Calculated properties

AlPt (space group P4/mmm) by AM05 -> frequency of the lowest Γ-point optical mode (negative values denote imaginary frequencies) 230.7 cm^-1